Computed values

Compound, Space group, Case, Functional, Remark, Result
MgCdS2, P-4m2, -, PBEsol, -, average electronic part of the relative permittivity 5.042; mean long-wavelength refractive index 2.245; double refraction (n_e − n_o) -0.017
Ba2MgAl2O6, R-3m, -, PBEsol, -, average electronic part of the relative permittivity 3.868; mean long-wavelength refractive index 1.967; double refraction (n_e − n_o) 0.022
Cs2GeF2Cl4, I4/mmm, at 2 GPa, r2SCAN+D3(BJ), -, average electronic part of the relative permittivity 2.712; mean long-wavelength refractive index 1.647; double refraction (n_e − n_o) -0.066
BeHgS2, "Pmc21, orthorhombic", -, PBEsol, doubtful, average electronic part of the relative permittivity 7.463; mean long-wavelength refractive index 2.732
HfNa2Rb2Te4, "C222, orthorhombic", with the lattice vectors of Cs2Na2HfTe4, PBEsol, -, average electronic part of the relative permittivity 4.130; mean long-wavelength refractive index 2.032
CuNbO3, "C2/m, monoclinic", biaxially strained by -1.5% in the (100) plane, r2SCAN, doubtful, average electronic part of the relative permittivity 5.876; mean long-wavelength refractive index 2.424
BeCdS2Se3TeZn4, "P1, triclinic", -, r2SCAN, -, average electronic part of the relative permittivity 6.302; mean long-wavelength refractive index 2.510
Y2Sc2GaN5, Immm, -, PBEsol, doubtful, average electronic part of the relative permittivity 11.29; mean long-wavelength refractive index 3.360